Calculated properties

compound & space group & system & functional & remark & migration barrier for O by vacancies along the easiest path [eV] \\
\hline
Cu2 Mo1 O4 & Cmc2$_1$, No. 36 & ion: O, by: vacancy, directions: 1 & r2SCAN+U (on a learned potential's structures, which DFT didn't relax again where its forces were small, with any size correction from that potential's own relaxations) & - & 0.72 \\
MgFeO2 & Amm2 & ion: O, by: vacancy, directions: 1 & r2SCAN+U (on a learned potential's structures, which DFT didn't relax again where its forces were small, with any size correction from that potential's own relaxations) & here with no correction for the supercell's size & 1.34 \\
norbergite-type Al$_3$BO$_6$ & - & ion: O, by: vacancy, directions: 1 & r2SCAN (on a learned potential's structures, which DFT didn't relax again where its forces were small, with any size correction from that potential's own relaxations) & - & 1.90 \\
Al1 Bi1 O6 Te1 & P312, No. 149 & - & r2SCAN (on a learned potential's structures, which DFT didn't relax again where its forces were small, with any size correction from that potential's own relaxations) & - & 1.83 \\
O6 Sn5 & P2$_1$/c, No. 14 & ion: O, by: vacancy, directions: 1 & r2SCAN+rVV10 (on a learned potential's structures, which DFT didn't relax again where its forces were small, with any size correction from that potential's own relaxations) & - & 0.75 \\
Br1 Li1 O3 U1 & Imma, No. 74 & ion: O, by: vacancy, directions: 1 & r2SCAN+D4 (on a learned potential's structures, which DFT didn't relax again where its forces were small, with any size correction from that potential's own relaxations) & - & 0.13 \\
ZnPtO3 & R-3 & ion: O, by: vacancy, directions: 1 & r2SCAN (on a learned potential's structures, which DFT didn't relax again where its forces were small, with any size correction from that potential's own relaxations) & - & 1.65 \\
ThSn2O4 & I4/mmm & ion: O, by: vacancy, directions: 1 & r2SCAN+rVV10 (on a learned potential's structures, which DFT didn't relax again where its forces were small, with any size correction from that potential's own relaxations) & - & 0.09 \\
O4 Te1 Ti1 & Pnma, No. 62 & ion: O, by: vacancy, directions: 1 & r2SCAN+D4 (on a learned potential's structures, which DFT didn't relax again where its forces were small, with any size correction from that potential's own relaxations) & - & 0.70 \\
As1 Nb1 O4 & Pnma, No. 62 & ion: O, by: vacancy, directions: 1 & r2SCAN+D4 (on a learned potential's structures, which DFT didn't relax again where its forces were small, with any size correction from that potential's own relaxations) & here with no correction for the supercell's size & 1.32 \\
Cu1 Mg4 O5 & C2/m, No. 12 & ion: O, by: vacancy, directions: 1 & r2SCAN+U (on a learned potential's structures, which DFT didn't relax again where its forces were small, with any size correction from that potential's own relaxations) & - & 2.57 \\
TiRuO3 & R-3 & ion: O, by: vacancy, directions: 1 & PBEsol (on a learned potential's structures, which DFT didn't relax again where its forces were small, with any size correction from that potential's own relaxations) & here with no correction for the supercell's size & 1.37 \\
Fe2 O3 & Pbca, No. 61 & ion: O, by: vacancy, directions: 1 & r2SCAN (on a learned potential's structures, which DFT didn't relax again where its forces were small, with any size correction from that potential's own relaxations) & here with no correction for the supercell's size & 0.58 \\
inverse spinel NiGa$_2$O$_4$ & Imma, No. 74 & - & r2SCAN+U (on a learned potential's structures, which DFT didn't relax again where its forces were small, with any size correction from that potential's own relaxations) & - & 1.24 \\
ZnNiGeO4 & Imma & ion: O, by: vacancy, directions: 1 & r2SCAN+U (on a learned potential's structures, which DFT didn't relax again where its forces were small, with any size correction from that potential's own relaxations) & here with no correction for the supercell's size & 1.24 \\